Calculated properties

With MS1, we obtain for the (110) surface of MgBeSe2 (space group I-42d) (10.0 Å film) an ionization energy of 6.2 eV.
Calculations on the (11-20) YAuO2 surface (space group R-3m) (d_slab = 12.4 Å) with r²SCAN+D3(BJ) yield an ionization energy of 4.5 eV.
Calculations on the (0 1 0) YScInN3 surface (space group Pmmn) (d_slab = 9.4 Å) with r²SCAN yield an ionization energy of 3.9 eV.
With AM05, we obtain for the (1 0 0) MgZn2O3 surface (space group Pmn2_1) (d_slab = 9.7 Å) an ionization energy of 5.4 eV.